Calculations on MnNi (Pmmn) with PBEsol yield a density of states within about 0.4 eV of the Fermi energy of 1.449 states/eV per atom and a highest Γ-point phonon frequency of the simulation cell of 337.7 cm^-1.

Calculations on ordered Mg0.25Zn0.75O (P-43m) with HISS (remark: without LO-TO splitting) yield a highest phonon wavenumber at q = 0 (without LO–TO splitting) of 580 cm^-1.